crystal & space group & system & method & quadrupole coupling eQVzz/h of ⁶⁹Ga [MHz] & net spin on the atom (in its Voronoi cell) [electrons] \\
\hline
wurtzite GaN & P63mc & B on Ga's site next to Ca on Ga's site, charge 0, spin 1/2, about Cs symmetry, nucleus: Ga with 4 N at 1.93 to 1.96 Å, 1.96 Å from the atom with the most spin & r2SCAN on HSE06 geometries & 11.3 & -0.005 \\